Sc6Al2CN (space group Fm-3m, cubic) by DFT (r2SCAN) => average volume per atom 18 Å³ per atom
Ce3Pb5Sn2 (space group Cmmm, orthorhombic) by DFT (r2SCAN) => n(Ce 5d) per atom summed over filled states 2.2, Ce 5d-band center vs. EF (occupied states) -2.20 eV, n(Ce 4f) per atom summed over filled states 1.2, Ce 4f-band center vs. EF (occupied states) -0.42 eV, n(Pb 6s) per atom summed over filled states 1.6, Pb 6s-band center vs. EF (occupied states) -8.43 eV